DFT results

r²SCAN+U, averaged at 300 K run on CaYNiFeO6 (Pc) finished: avg. mh* = 0.54 m0